Computed values

## IrCl(CO) on the Si-terminated IrSi(011) surface (axes b < a < c)
optB88-vdW//rev-vdW-DF2 results
remark: the same calculation in rev-vdW-DF2 missed its lab check; some starts fell apart, so it may be short-lived
E_form (ref. Ir(s), CH4(g), H2O(g), HCl(g), H2(g)): 0.29 eV

## cyclo[C(CHC)CHCHCHCHCH] adsorbed on Ru(0001)
optB88-vdW//rev-vdW-DF2 results
remark: the same calculation in rev-vdW-DF2 missed its lab check
E_f (vs. CH4(g), H2(g)): 6.14 eV

## a-InGaZnO (In:Ga:Zn = 2:1:2) with one O atom replaced by Cl, O site with d(O–Zn) = 1.98 Å and d(O–In) = 2.08, 2.09 Å in the defect-free cell, εF at CBM, μ = ½E(Cl2) and ½E(O2)
HISS results
remark: a learned potential made the glass; not checked against measurements; one site in one model
energy of formation for charge state +1: 1.61 eV

## CH2NC on Mo(111)
optB88-vdW//rev-vdW-DF2 results
remark: the same calculation in rev-vdW-DF2 missed its lab check
E_form (ref. CH4(g), NH3(g), H2(g)): 1.96 eV

## V_O in amorphous In-Zn-O (In:Zn = 2:1 at. ratio), averaged over sites, EF = CBM, ½O2 reference
hybrid DFT (HSE06) results
remark: a learned potential made the glass; not checked against measurements
energy of formation for charge state +2: 2.00 eV

## SiH2N(CH3)2 adsorbed on CoSi(100) exposing both Co and Si atoms
rev-vdW-DF2 results
remark: this method missed its lab check
formation energy relative to CH4(g), NH3(g), SiH4(g) and H2(g): -0.47 eV

## F on O's site in amorphous In-Ga-Zn oxide (In:Ga:Zn = 3:2:1), at an O site originally bonded to Ga at 1.87 Å, Zn at 2.04 Å, Zn at 2.09 Å, In at 2.10 Å, Fermi level at the conduction band minimum, against ½F2 and ½O2
HISS results
remark: a learned potential made the glass; not checked against measurements; one site in one model
energy of formation for charge state +1: -0.15 eV
energy of formation for charge state -1: 1.18 eV

## interstitial O in amorphous In-Ga-Zn oxide (In:Ga:Zn = 10:1:1), at a site where it rests at charge 0 as a peroxide ion, with O bonded to In at 2.12 Å, Ga at 2.15 Å, and O bonded to In at 2.17 Å, In at 2.18 Å, Fermi level at the conduction band minimum, against ½O2
hybrid DFT (HSE06) results
remark: a learned potential made the glass; not checked against measurements, and a related check on crystals missed; one site in one model
energy of formation for charge state 0: 0.79 eV
energy of formation for charge state -2: -0.46 eV

## AlH(acac) adsorbed on the Al/Ir-terminated (110) surface of IrAl, acac: acetylacetonate
r2SCAN+rVV10//rev-vdW-DF2 results
remark: the same calculation in rev-vdW-DF2 missed its lab check; a bond is so stretched that an adsorbate may be little more than its pieces
formation energy taking Al(s), CH4(g), H2O(g) and H2(g) as the reference states: 1.22 eV

## Al(CH3CH(CH2)CH3)(acac) adsorbed on Al/Rh-terminated RhAl(110), acac: acetylacetonate
rev-vdW-DF2 results
remark: this method missed its lab check
formation energy taking Al(s), CH4(g), H2O(g) and H2(g) as the reference states: 3.95 eV

## BH2 adsorbed on Co(0001)
RPBE//rev-vdW-DF2 results
remark: the same calculation in rev-vdW-DF2 missed its lab check
E_f (vs. BH3(g), H2(g)): -1.23 eV

## CH3C(CH)OH adsorbed on CoAl(110) exposing both Al and Co atoms
optB88-vdW//rev-vdW-DF2 results
remark: the same calculation in rev-vdW-DF2 missed its lab check
E_form (ref. CH4(g), H2O(g), H2(g)): 2.22 eV

## interstitial F in amorphous InGaZnO4 of low density (4.75 g/cm³), at a site where it rests at charge -1 as a fluoride ion, with F bonded to In at 2.09 Å, In at 2.26 Å, Fermi level at the conduction band minimum, against ½F2
hybrid DFT (HSE06) results
remark: a learned potential made the glass; not checked against measurements; one site in one model
energy of formation for charge state -1: -3.59 eV

## CH3NH adsorbed on Al-terminated γ-TiAl(110)
optB88-vdW//rev-vdW-DF2 results
remark: the same calculation in rev-vdW-DF2 missed its lab check
E_form (ref. CH4(g), NH3(g), H2(g)): -0.14 eV

## cyclo-CCH(O)CH2CH2CCHCH2CH2 adsorbed on Ir(111)
r2SCAN+rVV10//rev-vdW-DF2 results
remark: the same calculation in rev-vdW-DF2 missed its lab check
E_form (ref. H2O(g), CH4(g), H2(g)): 7.36 eV

## surface-bound CH2NCH2 on silicon-terminated tetragonal WSi2(112)
optB88-vdW//rev-vdW-DF2 results
remark: the same calculation in rev-vdW-DF2 missed its lab check
E_form (ref. CH4(g), NH3(g), H2(g)): 1.36 eV

## Rh(acac) adsorbed on Rh(111) precovered with 2.5 I per nm², 1.57 nm² cell, acac: acetylacetonate
r2SCAN+rVV10//rev-vdW-DF2 results
remark: the same calculation in rev-vdW-DF2 missed its lab check on clean surfaces; the slab's lower magnetic state isn't used
formation energy taking Rh(s), CH4(g), H2O(g) and H2(g) as the reference states: 5.71 eV

## one added water molecule (whole or as two hydroxyls) in amorphous In-Ga oxide (In:Ga = 1:2), at a site beside a void where it rests at charge 0 as two hydroxyls, with O bonded to Ga at 1.85 Å, Ga at 2.02 Å, and O bonded to Ga at 1.84 Å, Ga at 1.87 Å, Fermi level at the conduction band minimum, against water vapour
HSE06 (relaxed in HSE06) results
remark: a learned potential made the glass; not checked against measurements, and a related check on crystals missed; without dispersion; one site in one model
energy of formation for charge state 0: -1.55 eV

## SiClOH/MoSi2(110) (tetragonal phase, Mo/Si-terminated)
optB88-vdW//rev-vdW-DF2 results
remark: the same calculation in rev-vdW-DF2 missed its lab check
formation energy relative to H2O(g), SiH4(g), HCl(g) and H2(g): -2.62 eV

## CH2CHCHC adsorbed on N/Ti-terminated TiN(100)
optB88-vdW//rev-vdW-DF2 results
remark: the same calculation in rev-vdW-DF2 missed its lab check
E_f (vs. CH4(g), H2(g)): 5.29 eV

## adsorbed CH2C on Si-terminated Mo3Si(110)
r2SCAN+rVV10//rev-vdW-DF2 results
remark: the same calculation in rev-vdW-DF2 missed its lab check
E_f (vs. CH4(g), H2(g)): 2.50 eV

## ring-C6 adsorbed on Si-terminated MnP-type RhSi(011) (axes b < a < c), ring-C6: a ring of bare carbon atoms
rev-vdW-DF2 results
remark: this method missed its lab check
E_f (vs. CH4(g), H2(g)): 12.68 eV

## CH3CH2CHC adsorbed on Sc/Si-terminated ScSi(010) (axes c < a < b)
r2SCAN+rVV10//rev-vdW-DF2 results
remark: the same calculation in rev-vdW-DF2 missed its lab check; the program warned about an electronic state
E_f (vs. CH4(g), H2(g)): 3.83 eV

## Al(Me-amd) adsorbed on Ni(111), Me-amd: N,N'-dimethylacetamidinate
rev-vdW-DF2 results
remark: this method missed its lab check
formation energy taking Al(s), CH4(g), NH3(g) and H2(g) as the reference states: 1.72 eV

## cyclic surface species cyclo[CH2CH2CH2CH2CH] on the mixed nickel/silicon-terminated NiSi(111) face
optB88-vdW//rev-vdW-DF2 results
remark: the same calculation in rev-vdW-DF2 missed its lab check
E_f (vs. CH4(g), H2(g)): 2.67 eV

## CH3N(CH3)NH adsorbed on N-terminated ε-TaN(10-11)
rev-vdW-DF2 results
remark: this method missed its lab check
E_form (ref. CH4(g), NH3(g), H2(g)): 0.86 eV

## one F atom replacing one O atom in amorphous In-Ga oxide (In:Ga atomic ratio 1:1), O site, d(O–Ga) = 1.82, 2.01 Å and d(O–In) = 2.16, 2.20 Å in the defect-free cell, EF = E_CBM, chemical potentials from ½F2 and ½O2
HSE06 (relaxed in HSE06) results
remark: a learned potential made the glass; not checked against measurements; one site in one model
energy of formation for charge state +1: -0.86 eV
energy of formation for charge state -1: 1.08 eV

## CH3CH(CH2)CH3 adsorbed on Al3Sc(111) exposing both Al and Sc atoms
rev-vdW-DF2 results
remark: this method missed its lab check
E_f (vs. CH4(g), H2(g)): 2.04 eV

## interstitial H near the SiO2/4H-SiC interfaces on both polar faces, 0.3 Å into the amorphous SiO2 from interface 2, the C face, (000-1), of 4H-SiC against SiO2, bonded to 1 C + 1 Si at charge +1, bonded to 1 Si at charge -1, Fermi level at the VBM of 4H-SiC, against H2 molecules
DFT (r2SCAN) results
remark: one site in one model; not converged with the cell's size; its depth differs with its charge; not checked against measurements
formation energy for a defect charge of -1: 3.49 eV

## interstitial O in a non-crystalline In-Ga-Zn mixed oxide (In:Ga:Zn = 1:1:2 by moles of metal), at a site where it rests at charge 0 as a peroxide ion, with O bonded to In at 2.17 Å, Zn at 2.25 Å, In at 2.31 Å, and O bonded to Zn at 1.95 Å, In at 2.12 Å, Fermi level at the conduction band minimum, against ½O2
DFT (r2SCAN) results
remark: a learned potential made the glass; not checked against measurements, and a related check on crystals missed; one site in one model
energy of formation for charge state 0: 0.89 eV
energy of formation for charge state -2: -1.10 eV

## adsorbed CH3N(CH)CH3 on Al-terminated Al3Ti(110)
r2SCAN+rVV10//rev-vdW-DF2 results
remark: the same calculation in rev-vdW-DF2 missed its lab check
E_form (ref. CH4(g), NH3(g), H2(g)): 3.18 eV

## a-Al2O3/a-InGaZnO4 interface with a nearby oxygen vacancy, 4.3 Å from interface 1 in a-Al2O3, coordinated by 4 Al, EF at the a-InGaZnO4 VBM, chemical potential referenced to O2 molecules
hybrid DFT (HSE06) results
remark: one site in one model; not checked against measurements
formation energy for a defect charge of +1: 2.77 eV
formation energy for a defect charge of 0: 6.77 eV